First-principles data

| compound | space group | functional | remark | result |
|---|---|---|---|---|
| F6 Mn1 Sn1 | R-3, #148 | r2SCAN | - | max. atomic moment 4.24 μ_B; saturation magnetization 0.00 T; energy change from FM to the most stable non-FM ordering -5 meV per magnetic atom |
| Ba1 Ca1 Mg1 | I4/mmm, #139 | r2SCAN | the magnetic order is undecided | max. atomic moment 0.09 μ_B; saturation magnetization 0.04 T; Fermi-level spin polarization magnitude 7 % |
| Fe7Ge | Fm-3m | r2SCAN | - | max. atomic moment 2.93 μ_B; saturation magnetization 2.26 T; Fermi-level spin polarization magnitude 42 %; energy change from FM to the most stable non-FM ordering 136 meV per magnetic atom |
| Gd5 O12 Y3 | I212121, #24 | r2SCAN | the magnetic order is undecided | max. atomic moment 6.85 μ_B; saturation magnetization 0.26 T; energy change from FM to the most stable non-FM ordering -4 meV per magnetic atom |
| Ca4 Mn1 Se5 | I-4, #82 | r²SCAN+rVV10 | the magnetic order is undecided | max. atomic moment 4.32 μ_B; saturation magnetization 0.18 T; energy change from FM to the most stable non-FM ordering 0.0 meV per magnetic atom |
| Li2NiSiO4 (lithium nickel silicate) | Pmn21, #31 | r²SCAN+U | - | max. atomic moment 1.66 μ_B; saturation magnetization 0.00 T; energy change from FM to the most stable non-FM ordering -7 meV per magnetic atom |
| La2NiRhO6 | P21/c | r2SCAN | - | max. atomic moment 1.54 μ_B; saturation magnetization 0.00 T; energy change from FM to the most stable non-FM ordering -1 meV per magnetic atom |
| Al9 Mn3 Sr1 | C2/m, #12 | r2SCAN | - | max. atomic moment 2.98 μ_B; saturation magnetization 0.00 T; Fermi-level spin polarization magnitude 0.00 %; energy change from FM to the most stable non-FM ordering -5 meV per magnetic atom |
| BaCr2(P2O7)2 | P-1 | r²SCAN+U | - | max. atomic moment 2.42 μ_B; saturation magnetization 0.00 T; energy change from FM to the most stable non-FM ordering -1 meV per magnetic atom |
| Ac2 Mn1 O5 | Pnma, #62 | r2SCAN | - | max. atomic moment 2.41 μ_B; saturation magnetization 0.00 T; energy change from FM to the most stable non-FM ordering -12 meV per magnetic atom |
| Al2 O9 V4 | P-3c1, #165 | r2SCAN | the magnetic order is undecided | max. atomic moment 1.49 μ_B |
| Mg2 O3 V1 | P-3m1, #164 | r2SCAN | - | max. atomic moment 2.09 μ_B; saturation magnetization 0.00 T; energy change from FM to the most stable non-FM ordering -361 meV per magnetic atom |
| BiMg2FeO6 | R3 | r2SCAN | - | max. atomic moment 3.85 μ_B; saturation magnetization 0.00 T; energy change from FM to the most stable non-FM ordering -25 meV per magnetic atom |
| Cd1 Ga1 Gd1 | P-62m, #189 | r2SCAN | the magnetic order is undecided | max. atomic moment 7.17 μ_B; saturation magnetization 0.00 T; Fermi-level spin polarization magnitude 0.00 %; energy change from FM to the most stable non-FM ordering -23 meV per magnetic atom |
| Al3 Ni1 Zr2 | R-3m, #166 | r2SCAN | - | max. atomic moment 0.43 μ_B; saturation magnetization 0.00 T; Fermi-level spin polarization magnitude 0.00 %; energy change from FM to the most stable non-FM ordering -10 meV per magnetic atom |
| Ag2 F6 In1 | P42/mnm, #136 | r2SCAN | - | max. atomic moment 0.33 μ_B; saturation magnetization 0.09 T; Fermi-level spin polarization magnitude 100 %; energy change from FM to the most stable non-FM ordering 6 meV per magnetic atom |